| crystal | case | functional | energy of mixing from CoCl2 and CoI2 as such sheets [meV/atom] |
|---|---|---|---|
| CoICl | two-dimensional crystal | PET-OMat-S (machine-learned potential) | 20.95 |